According to HSE06, near-interface V_O for SiO2 on the polar c-plane faces of 4H-SiC (5.0 Å into the amorphous SiO2 from interface 1, the Si face, (0001), of 4H-SiC against SiO2) (remark: one site in one model; one charge is only metastable; this method missed its lab check) has a thermodynamic transition level ε(+2/0) relative to the 4H-SiC valence band maximum of -0.02 eV and a thermodynamic transition level ε(+1/0) relative to the 4H-SiC valence band maximum of -0.62 eV.